Within HSE06, Vac(Cd)[0] (site 4 of 4) in Cd7Se5Te2 in I-4m2, No. 119 (28-atom cell, from the pure elements) (remark: doubtful: it includes the strain energy of another functional's geometry) is found to have an E_f of 2.62 eV.
Vac(Sn)[0] (next to 3 C and 1 Si) in Sn2Si7C in R3m, No. 160 (40-atom cell, from the pure elements) was studied in LDA (remark: doubtful: it includes the strain energy of another functional's geometry), where its E_f equals 3.91 eV.
Sc(Al)[0] (6-fold site) in Sc3CoAl5 in Amm2, No. 38 (36-atom cell, from the pure elements) was studied in HSE06 (remark: doubtful: it includes the strain energy of another functional's geometry), where its E_f equals 0.90 eV.
Cu(i)[0] in Sr2Cu4ZnSi3 in P-4m2, No. 115 (30-atom cell, from the pure elements) was studied in PBEsol, where its E_f equals 1.41 eV.
C(i)[0] in La5Pb3Se in P63/mcm, No. 193 (36-atom cell, from the pure elements) was studied in rev-vdW-DF2 (remark: doubtful: it includes the strain energy of another functional's geometry), where its E_f equals 1.60 eV.
Vac(Zn)[0] in Rh2ZnB in P21/m, No. 11 (32-atom cell, from the pure elements) was studied in MACE-MPA-0 (machine-learned potential), where its E_f equals 2.00 eV.
Within BEEF-vdW, a neutral Ni vacancy (next to 6 Ag and 6 Ni) in Ni7Ag2 in P-31m (27-atom cell, Ni-rich) is found to have an E_f of 0.44 eV.
Within r2SCAN, H(i)[0] in Y10Sn3As3 in P-62m, No. 189 (32-atom cell, from the pure elements) is found to have an E_f of -0.69 eV.
Vac(As)[0] (site 8 of 8) in ordered Ga0.25Al0.75As in R3m, No. 160 (48-atom cell, from the pure elements) was studied in PBEsol, where its E_f equals 3.73 eV.
Within HSE06, Al(P)[0] (site 1 of 5) in In4Al2NP5 in Pm, No. 6 (24-atom cell, from the pure elements) (remark: doubtful: it includes the strain energy of another functional's geometry) is found to have an E_f of 3.92 eV.
Within r2SCAN, Ag(Pt)[0] in Ba4PtAg2 in P-1, No. 2 (35-atom cell, from the pure elements) is found to have an E_f of 1.70 eV.
A neutral B vacancy in SrCo3B2 in P6/mmm (36-atom cell, from the pure elements) was studied in MACE-MPA-0 (machine-learned potential), where its E_f equals 1.81 eV.